Calculated properties

HSE06@PBE run on tetragonal zirconium oxide (100) surface, 5.4 Å thin film finished: E_vac − E_CBM = 1.48 eV [expt.: ZrO2 (phase not stated): electron affinity = 2.4 eV]
PET-OMat-S (machine-learned potential) run on Ge1 Si2 Sn1 (space group P3m1), neutral Sn vacancy defect (v_Sn), 36-atom simulation cell, with respect to the elemental phases finished: formation enthalpy = 2.73 eV